Calculated properties

Q: What does rev-vdW-DF2//r²SCAN+rVV10 give for gaseous AlF(CH3)2 (remark: only r2SCAN+rVV10 has a lab check's verdict)?
A: The dimerisation energy (per dimer, negative if bound) is -1.77 eV.

Q: What does rev-vdW-DF2//r²SCAN+rVV10 give for gaseous GaF(OCH3)2 (remark: only r2SCAN+rVV10 has a lab check's verdict)?
A: The dimerisation energy (per dimer, negative if bound) is -1.98 eV.